First-principles data

ZrTi2N3 (Immm), uniaxial strain ∥ [010]: -3%, transverse dimensions constant | PBE | electronic DOS in a window of about ±0.2 eV centered on the Fermi energy: 0.406 states/eV per atom | strain energy Es: 17.93 meV atom⁻¹ | uniaxial stress (tension positive): -18.76 GPa